Simulation summary

Crystal	Case	Theory	Remark	¹⁷O QCC (C_Q) [MHz]
melt-quenched amorphous InGaZnO4 (quench rate 270 K/ps)	O atom (bonded to 1 In, 1 Ga and 1 Zn at 1.80 to 2.12 Å), melt-quench model no. 2, without defects	r2SCAN with semicore states	such values missed their lab check; a learned potential made the glass	4.92